Computed values

r2SCAN on r2SCAN+rVV10 geometries predicts that a surface Zr atom (bonded to 6 O, and to I of the adsorbate; 1.5 Å below the adsorbate-free surface's top heavy atom) beside intact adsorbed SiH2I2 on (-111)-oriented monoclinic ZrO2 after surface hydroxylation (4.5 × 10¹⁴ OH/cm² in bridging sites) (0.75 nm⁻² coverage) (remark: at best metastable, as a reacted form is lower; a bond of the surface opens) has a Bader charge of Zr (ground state) of 2.62 e and a Bader charge of Zr (with the core hole, counting its charge) of 2.63 e.
transition-state theory with Eckart tunneling on ωB97M-V//ωB97X-D3(BJ) predicts that the gas-phase protolysis WH2Cp2 + H2O2 → WH(OOH)Cp2 + H2 (remark: this method missed its lab check on rates) has a log10 of the rate constant in cm³ molecule⁻¹ s⁻¹ (100 °C, high-pressure limit) of -42.1, a log10 of the rate constant in cm³ molecule⁻¹ s⁻¹ (200 °C, high-pressure limit) of -36.1, a log10 of the rate constant in cm³ molecule⁻¹ s⁻¹ (300 °C, high-pressure limit) of -32.1 and a log10 of the rate constant in cm³ molecule⁻¹ s⁻¹ (400 °C, high-pressure limit) of -29.3.
HISS predicts that As on Si's site with added H near the interface of SiO2 on Si0.75Ge0.25(001) strained to Si (in the Si0.75Ge0.25, 3.5 Å away from interface 1) (remark: one site in one model; the passivant doesn't stay bonded at the defect; its depth differs with its charge; not checked against measurements) has a passivation reaction energy (negative if exothermic) exchanging atoms with H2 molecules (Fermi level at mid-gap of Si0.75Ge0.25) of 1.14 eV.
HSE06 on r2SCAN geometries predicts that an O atom (bonded to 3 Ga; 3.05 Å from the defect) at interstitial H (charge -1; as H on metal; nearest metals Ga at 1.6 Å, Ga at 1.8 Å, Ga at 2.8 Å, Ga at 2.9 Å and Ga at 3.0 Å) in amorphous-phase Ga2O3 (remark: such values missed their lab check; a learned potential made the glass; usually not the lowest form at this charge) has a quadrupole coupling C_Q of ¹⁷O of 5.89 MHz.